First-principles data

Q: What does r2SCAN give for monoclinic Tl2CO3 (C2/m) (ε_biax = +4.5% in the (010) plane)?
A: The maximum distance from C to its first-shell neighbors is 1.306 Å and the out-of-plane strain normal to (010) is -3.146 %.

Task: estimate the r2SCAN result for Hf4ZrCN4 (Imm2) (-2.4% biaxial strain in the (001) plane).
Answer: maximum distance from C to its first-shell neighbors 2.286 Å and out-of-plane strain normal to (001) 1.641 %

Task: estimate the PBEsol result for monoclinic HfZrCN (Pm) ([010] axis strained uniaxially by +1%).
Answer: maximum distance from C to its first-shell neighbors 2.316 Å and average Poisson strain -0.212 %

Task: estimate the PBE result for monoclinic HfTaMoC3 (C2/c) ([010] axis strained uniaxially by -2%).
Answer: maximum distance from C to its first-shell neighbors 2.275 Å and average Poisson strain 0.490 %

Task: estimate the PBE result for orthorhombic Hf2Ti2CN3 (Pmm2) (ε_biax = +1.5% in the (010) plane).
Answer: maximum distance from C to its first-shell neighbors 2.283 Å and out-of-plane strain normal to (010) -0.710 %

Q: What does PBE give for orthorhombic CrCTe (Pmn21)?
A: The maximum distance from C to its first-shell neighbors is 2.177 Å.

Q: What does PBEsol give for monoclinic Nb4MnC2S4 (P2/m) ([100] axis strained uniaxially by +1%)?
A: The maximum distance from C to its first-shell neighbors is 2.232 Å and the average Poisson strain is -0.218 %.

Task: estimate the PBEsol result for Si8C7Ge (Pm) (+2% biaxial strain in the (100) plane).
Answer: maximum distance from C to its first-shell neighbors 2.066 Å and out-of-plane strain normal to (100) -1.177 %

Task: estimate the PBE result for orthorhombic GeTiCSn (Pmm2) (ε_biax = -0.5% in the (001) plane).
Answer: maximum distance from C to its first-shell neighbors 2.166 Å and out-of-plane strain normal to (001) 0.451 %

Task: estimate the PBEsol result for orthorhombic ordered Si3.5Ge1.5C2 (Imm2) (ε_biax = -1.2% in the (001) plane).
Answer: maximum distance from C to its first-shell neighbors 1.940 Å and out-of-plane strain normal to (001) 1.038 %

Q: What does LDA give for monoclinic HfZr3C2N2 (Cm) (ε_biax = -1.5% in the (001) plane)?
A: The maximum distance from C to its first-shell neighbors is 2.297 Å and the out-of-plane strain normal to (001) is 0.820 %.

Q: What does r2SCAN give for Sn2Si4C3Ge3 (Cm) (+1.2% biaxial strain in the (010) plane)?
A: The maximum distance from C to its first-shell neighbors is 2.321 Å and the out-of-plane strain normal to (010) is -0.718 %.

Q: What does PBE give for monoclinic Mo6C5 (C2/m) (ε_biax = +0.8% in the (001) plane)?
A: The maximum distance from C to its first-shell neighbors is 2.252 Å and the out-of-plane strain normal to (001) is -0.598 %.

Q: What does PBEsol give for monoclinic SnSi5C6 (Pm) (ε_biax = +0.75% in the (001) plane)?
A: The maximum distance from C to its first-shell neighbors is 2.137 Å.

Task: estimate the PBEsol result for orthorhombic Ti2Hf3Nb2C7 (Imm2) (ε_biax = +1.5% in the (001) plane).
Answer: maximum distance from C to its first-shell neighbors 2.300 Å and out-of-plane strain normal to (001) -0.757 %

Task: estimate the PBEsol result for orthorhombic SnSi2CGe2 (Imm2) (ε_biax = +1% in the (001) plane).
Answer: maximum distance from C to its first-shell neighbors 2.271 Å and out-of-plane strain normal to (001) -0.835 %

Task: estimate the PBEsol result for monoclinic VCrB7C (Pm) (ε_biax = +2.25% in the (001) plane).
Answer: maximum distance from C to its first-shell neighbors 1.823 Å and out-of-plane strain normal to (001) -0.447 %

Q: What does PBE give for TaNb3C4 (Cmmm) (-2% biaxial strain in the (001) plane)?
A: The maximum distance from C to its first-shell neighbors is 2.241 Å and the out-of-plane strain normal to (001) is 1.224 %.

Task: estimate the PBE+D3(BJ) result for orthorhombic Sb2CO5 (Imm2) (P = 3 GPa).
Answer: maximum distance from C to its first-shell neighbors 1.283 Å and ΔV/V -3.315 %

Task: estimate the PBEsol result for orthorhombic SiC (Amm2).
Answer: maximum distance from C to its first-shell neighbors 1.891 Å

Q: What does PBEsol give for monoclinic Ti3W3C5 (Cm) (ε_biax = +2.4% in the (001) plane)?
A: The maximum distance from C to its first-shell neighbors is 2.225 Å and the out-of-plane strain normal to (001) is -1.450 %.

Task: estimate the PBEsol result for orthorhombic Nb4CN3 (Imm2) ([010] axis strained uniaxially by +3.6%).
Answer: maximum distance from C to its first-shell neighbors 2.244 Å and average Poisson strain -0.578 %

Task: estimate the PBEsol result for orthorhombic HfNb2CN2 (Imm2) ([010] axis strained uniaxially by +1.2%).
Answer: maximum distance from C to its first-shell neighbors 2.229 Å and average Poisson strain -0.251 %

Q: What does PBEsol give for orthorhombic GeSiCSn (Pmm2) (P = 10 GPa)?
A: The maximum distance from C to its first-shell neighbors is 1.846 Å and the ΔV/V is -8.929 %.

Q: What does PBEsol give for monoclinic Si6C5Ge (Cm) ([001] axis strained uniaxially by +1.6%)?
A: The maximum distance from C to its first-shell neighbors is 2.030 Å and the average Poisson strain is -0.447 %.

Task: estimate the r2SCAN result for Ta2WMoC4 (Amm2) (+3% biaxial strain in the (010) plane).
Answer: maximum distance from C to its first-shell neighbors 2.332 Å and out-of-plane strain normal to (010) -0.982 %

Q: What does rev-vdW-DF2 give for PbC2O4 (P-1) (+0.5% biaxial strain in the (001) plane)?
A: The maximum distance from C to its first-shell neighbors is 1.277 Å and the out-of-plane strain normal to (001) is -0.550 %.

Q: What does LDA give for orthorhombic Ge3Si2C (Imm2) ([001] axis strained uniaxially by +3%)?
A: The maximum distance from C to its first-shell neighbors is 1.882 Å and the average Poisson strain is -0.866 %.

Task: estimate the PBEsol result for monoclinic Ag2ZnC4N4S4 (C2/c) ([100] axis strained uniaxially by +0.75%).
Answer: maximum distance from C to its first-shell neighbors 1.178 Å and average Poisson strain -0.354 %

Task: estimate the PBEsol result for CrTiCN (Cm) (at 4.5 GPa).
Answer: maximum distance from C to its first-shell neighbors 2.101 Å and ΔV/V -1.552 %

Task: estimate the r2SCAN result for monoclinic Ti8CN3 (P2/m) ([010] axis strained uniaxially by +1.5%).
Answer: maximum distance from C to its first-shell neighbors 2.111 Å and average Poisson strain -0.311 %

Q: What does PBEsol give for monoclinic SnCO4 (Cc) (ε_biax = -2% in the (001) plane)?
A: The maximum distance from C to its first-shell neighbors is 1.419 Å and the out-of-plane strain normal to (001) is 1.292 %.